BaOs4Sb12 (Im-3), r2SCAN structure
functional: r²SCAN with spin–orbit coupling + Boltzmann transport with a constant relaxation time
remark: the same calculation in r2SCAN missed its lab check on Hall coefficients for a constant mean free path
ordinary Hall effect (OHE) coefficient at 295 K (weak field, negative for electrons): 26.5 ×10⁻¹⁰ m³/C

Chevrel-phase Mo3Te4, r2SCAN-relaxed structure
functional: r²SCAN + Boltzmann transport with a constant relaxation time
remark: this method missed its lab check on Hall coefficients for a constant mean free path; the mean Hall coefficient's sign depends on the scattering that is assumed
initial slope dρ_H/dB of the ordinary Hall resistivity for B ∥ a at 295 K (negative if electron-like): -22.5 ×10⁻¹⁰ m³/C
initial slope dρ_H/dB of the ordinary Hall resistivity at 295 K for B ∥ c (negative if electron-like): 29.2 ×10⁻¹⁰ m³/C
orientation-averaged normal Hall coefficient at 295 K (low field, negative for n-type conduction): -5.30 ×10⁻¹⁰ m³/C

Zr3Cu4Ge2 (P-62m), r2SCAN structure
functional: PBEsol + Boltzmann transport with a constant relaxation time
remark: the same calculation in r2SCAN missed its lab check on Hall coefficients for a constant mean free path
initial slope dρ_H/dB of the ordinary Hall resistivity for B ∥ a at 295 K (negative if electron-like): -1.69 ×10⁻¹⁰ m³/C
initial slope dρ_H/dB of the ordinary Hall resistivity at 295 K for B ∥ c (negative if electron-like): 2.22 ×10⁻¹⁰ m³/C
orientation-averaged normal Hall coefficient at 295 K (low field, negative for n-type conduction): -0.384 ×10⁻¹⁰ m³/C

rhombohedral germanium triphosphide (R-3m), r2SCAN-relaxed structure
functional: HSE06 + Boltzmann transport with a constant relaxation time
remark: the same calculation in r2SCAN missed its lab check on Hall coefficients for a constant mean free path
initial slope dρ_H/dB of the ordinary Hall resistivity for B ∥ a at 295 K (negative if electron-like): -5.58 ×10⁻¹⁰ m³/C
initial slope dρ_H/dB of the ordinary Hall resistivity at 295 K for B ∥ c (negative if electron-like): -4.82 ×10⁻¹⁰ m³/C
orientation-averaged normal Hall coefficient at 295 K (low field, negative for n-type conduction): -5.32 ×10⁻¹⁰ m³/C

tetragonal Pt5SnP (P4/mmm), r2SCAN-relaxed structure
functional: HSE06 + Boltzmann transport with a constant relaxation time
remark: the same calculation in r2SCAN missed its lab check on Hall coefficients for a constant mean free path; the lattice has imaginary phonons at 295 K in one or more functionals; a component's sign depends on the scattering that is assumed
initial slope dρ_H/dB of the ordinary Hall resistivity for B ∥ a at 295 K (negative if electron-like): 1.36 ×10⁻¹⁰ m³/C
initial slope dρ_H/dB of the ordinary Hall resistivity at 295 K for B ∥ c (negative if electron-like): -2.92 ×10⁻¹⁰ m³/C
orientation-averaged normal Hall coefficient at 295 K (low field, negative for n-type conduction): -0.067 ×10⁻¹⁰ m³/C

LaIr2Si2 (I4/mmm), r2SCAN structure
functional: HSE06 + Boltzmann transport with a constant relaxation time
remark: the same calculation in r2SCAN missed its lab check on Hall coefficients for a constant mean free path; so anisotropic that a polycrystal's value can lie far from the mean
initial slope dρ_H/dB of the ordinary Hall resistivity for B ∥ a at 295 K (negative if electron-like): 4.43 ×10⁻¹⁰ m³/C
initial slope dρ_H/dB of the ordinary Hall resistivity at 295 K for B ∥ c (negative if electron-like): 2.96 ×10⁻¹⁰ m³/C
orientation-averaged normal Hall coefficient at 295 K (low field, negative for n-type conduction): 3.94 ×10⁻¹⁰ m³/C

cubic Ca3Ag8 (Im-3m), r2SCAN-relaxed structure
functional: r²SCAN with spin–orbit coupling + Boltzmann transport with a constant relaxation time
remark: the same calculation in r2SCAN missed its lab check on Hall coefficients for a constant mean free path
ordinary Hall effect (OHE) coefficient at 295 K (weak field, negative for electrons): -4.48 ×10⁻¹⁰ m³/C

tetragonal Hf2Ag (I4/mmm), r2SCAN-relaxed structure
functional: r²SCAN with spin–orbit coupling + Boltzmann transport with a constant relaxation time
remark: the same calculation in r2SCAN missed its lab check on Hall coefficients for a constant mean free path
initial slope dρ_H/dB of the ordinary Hall resistivity for B ∥ a at 295 K (negative if electron-like): 6.71 ×10⁻¹⁰ m³/C
initial slope dρ_H/dB of the ordinary Hall resistivity at 295 K for B ∥ c (negative if electron-like): 2.33 ×10⁻¹⁰ m³/C
orientation-averaged normal Hall coefficient at 295 K (low field, negative for n-type conduction): 5.25 ×10⁻¹⁰ m³/C